| Compound | Space group | System | Theory | Remark | Apparent carrier concentration from the magnitude of the mean Hall coefficient at 295 K [×10²² cm⁻³] | Hall-effect mobility at 295 K per nm of carrier mean free path [cm² V⁻¹ s⁻¹] |
|---|---|---|---|---|---|---|
| monoclinic La3RuI3 | P21/m | r2SCAN structure, axes b < a < c | r2SCAN+SOC + Boltzmann transport with a constant mean free path | the same calculation in r2SCAN missed its lab check; without dispersion, so weakly bound layers or chains may lie too far apart; its Fermi surface is small, so slight doping could change this greatly; it has a gap, or nearly one, in some functional, so may be no metal; so anisotropic that a polycrystal's value can lie far from the mean | 0.0155 | 17.8 |
| LuCu5 | F-43m | r2SCAN structure | HSE06 + Boltzmann transport with a constant mean free path | the same calculation in r2SCAN missed its lab check | 7.97 | 0.646 |
| tetragonal BaNb4O6 | P4/mmm | r2SCAN structure | HSE06 + Boltzmann transport with a constant mean free path | the same calculation in r2SCAN missed its lab check | 3.12 | 0.714 |
| C15 Al2Sc | Fd-3m | r2SCAN structure | LAK + Boltzmann transport with a constant mean free path | the same calculation in r2SCAN missed its lab check | 2.07 | 2.18 |
| orthorhombic SrIrIn4 | Pmma | r2SCAN structure, axes b < c < a | r2SCAN+SOC + Boltzmann transport with a constant mean free path | the same calculation in r2SCAN missed its lab check | 0.998 | 1.94 |
| orthorhombic LaNiIn4 | Cmcm | r2SCAN structure, axes a < c < b | PBEsol + Boltzmann transport with a constant mean free path | the same calculation in r2SCAN missed its lab check | 2.70 | 1.20 |
| hexagonal Lu5NiPb3 | P63/mcm | r2SCAN structure | LAK + Boltzmann transport with a constant mean free path | the same calculation in r2SCAN missed its lab check | 1.05 | 2.56 |
| rhombohedral Ni3Pb2S2 | R-3m | r2SCAN structure | PBEsol + Boltzmann transport with a constant mean free path | the same calculation in r2SCAN missed its lab check | 1.38 | 1.17 |
| tetragonal Hf4NiP | P4/mcc | r2SCAN structure | HSE06 + Boltzmann transport with a constant mean free path | the same calculation in r2SCAN missed its lab check | 1.42 | 2.29 |
| tetragonal W5Si3 | I4/mcm | r2SCAN structure | LAK + Boltzmann transport with a constant mean free path | the same calculation in r2SCAN missed its lab check | 1.90 | 2.08 |
| monoclinic Ba3Cd2Sb4 | C2/m | r2SCAN structure, axes b < c < a | HSE06 + Boltzmann transport with a constant mean free path | the same calculation in r2SCAN missed its lab check; without dispersion, so weakly bound layers or chains may lie too far apart; its Fermi surface is small, so slight doping could change this greatly; this method found a gap on its coarse mesh, which may be false; so anisotropic that a polycrystal's value can lie far from the mean | 0.0264 | 7.30 |
| L12 ZrRh3 | - | r2SCAN structure | r2SCAN+SOC + Boltzmann transport with a constant mean free path | the same calculation in r2SCAN missed its lab check | 5.15 | 1.63 |
| orthorhombic KHg2 | Imma | r2SCAN structure, axes a < b < c | HSE06 + Boltzmann transport with a constant mean free path | the same calculation in r2SCAN missed its lab check | 2.88 | 1.20 |
| orthorhombic V3B4 | Immm | r2SCAN structure, axes a < b < c | PBEsol + Boltzmann transport with a constant mean free path | the same calculation in r2SCAN missed its lab check | 4.39 | 1.56 |
| Hf2PdSb3 | P-4m2 | r2SCAN structure | r2SCAN+SOC + Boltzmann transport with a constant mean free path | the same calculation in r2SCAN missed its lab check; so anisotropic that a polycrystal's value can lie far from the mean | 1.30 | 2.26 |
| CsCl-type LuPd | Pm-3m | r2SCAN structure | r2SCAN+SOC + Boltzmann transport with a constant mean free path | the same calculation in r2SCAN missed its lab check | 9.55 | 0.768 |
| tetragonal In4PbBi3 | I4/mcm | r2SCAN structure | r2SCAN + Boltzmann transport with a constant mean free path | this method missed its lab check; without dispersion, so weakly bound layers or chains may lie too far apart; so anisotropic that a polycrystal's value can lie far from the mean | 0.693 | 3.90 |
| orthorhombic K3Au5Tl | Imma | r2SCAN structure, axes a < c < b | r2SCAN+SOC + Boltzmann transport with a constant mean free path | the same calculation in r2SCAN missed its lab check | 0.401 | 3.60 |
| Zr2SbP | P63/mmc | r2SCAN structure | HSE06 + Boltzmann transport with a constant mean free path | the same calculation in r2SCAN missed its lab check | 0.446 | 3.54 |
| D022 TaNi3 | I4/mmm | r2SCAN structure | PBEsol + Boltzmann transport with a constant mean free path | the same calculation in r2SCAN missed its lab check | 6.56 | 0.713 |
| SrPd2Bi2 | P21/m | r2SCAN structure, axes b < a < c | LAK + Boltzmann transport with a constant mean free path | the same calculation in r2SCAN missed its lab check; without dispersion, so weakly bound layers or chains may lie too far apart; so anisotropic that a polycrystal's value can lie far from the mean | 3.60 | 0.885 |
| tetragonal Pd5ZnSe | P4/mmm | r2SCAN structure | r2SCAN + Boltzmann transport with a constant mean free path | this method missed its lab check; the bands' parts of the mean Hall coefficient nearly cancel, so unequal scattering could change even its sign | 1.76 | 1.22 |
| YIrSn | Pnma | r2SCAN structure, axes b < a < c | PBEsol + Boltzmann transport with a constant mean free path | the same calculation in r2SCAN missed its lab check; so anisotropic that a polycrystal's value can lie far from the mean | 11.8 | 0.310 |
| tetragonal BaRhGe3 | I4mm | r2SCAN structure | HSE06 + Boltzmann transport with a constant mean free path | the same calculation in r2SCAN missed its lab check | 5.12 | 0.583 |
| tetragonal LaPd2Sb2 | P4/nmm | r2SCAN structure | r2SCAN+SOC + Boltzmann transport with a constant mean free path | the same calculation in r2SCAN missed its lab check | 2.48 | 1.15 |
| orthorhombic LaAu | Pnma | r2SCAN structure, axes b < c < a | HSE06 + Boltzmann transport with a constant mean free path | the same calculation in r2SCAN missed its lab check | 1.55 | 1.48 |
| Al | Fm-3m | r2SCAN structure | HSE06 + Boltzmann transport with a constant mean free path | the same calculation in r2SCAN missed its lab check | 15.1 | 0.794 |
| L10 PtZn | P4/mmm | r2SCAN structure | PBEsol + Boltzmann transport with a constant mean free path | the same calculation in r2SCAN missed its lab check | 5.32 | 1.10 |
| Y3Ag3Ga8 | Immm | r2SCAN structure, axes a < b < c | PBEsol + Boltzmann transport with a constant mean free path | the same calculation in r2SCAN missed its lab check | 0.511 | 3.75 |
| tetragonal BaRh2B2 | I4/mmm | r2SCAN structure | PBEsol + Boltzmann transport with a constant mean free path | the same calculation in r2SCAN missed its lab check; the mean Hall coefficient's sign depends on the scattering that is assumed | 1.98 | 1.11 |
| tetragonal Sr2Cu6P5 | I4/mmm | r2SCAN structure | HSE06 + Boltzmann transport with a constant mean free path | the same calculation in r2SCAN missed its lab check | 0.367 | 4.93 |
| tetragonal HfGeTe | P4/nmm | r2SCAN structure | LAK + Boltzmann transport with a constant mean free path | the same calculation in r2SCAN missed its lab check; so anisotropic that a polycrystal's value can lie far from the mean | 0.751 | 2.76 |